Crystal & Symmetry & Case & Method & Remark & ⁶⁹Ga principal hyperfine coupling constant (smallest in magnitude) [MHz] & Intermediate-magnitude principal value of the ⁶⁹Ga hyperfine tensor [MHz] & Largest-magnitude principal value of the ⁶⁹Ga hyperfine tensor [MHz] \\
\hline
GaN & - & complex of the N self-interstitial and an Al dopant on a Ga site, charge +1, spin 1, about Cs symmetry, nucleus: Ga with 4 N at 1.90 to 1.96 Å, 1.96 Å from the atom with the most spin, mean of 2 alike & HSE06 hybrid DFT & the isotropic part lacks core polarization & 29.1 & 29.4 & 62.0 \\
InGaZnO4 & P2/m & complex of the Zn vacancy and a Hf dopant on an In site, Ga and Zn ordered in rows, charge 0, spin 1/2, on the In site with 6 O at a mean 2.19 Å, about C1 symmetry, nucleus: Ga with 4 O at 1.84 to 1.88 Å, 2.42 Å from the atom with the most spin & HSE06 hybrid DFT & this charge is never the stable one; the isotropic part lacks core polarization & -53.4 & -55.8 & -57.1 \\